First-principles data

| crystal | symmetry | system | functional | vacuum work function [eV] |
|---|---|---|---|---|
| NaCu4Sb2 | R-3m, #166 | (0001) facet | r²SCAN | 2.0 |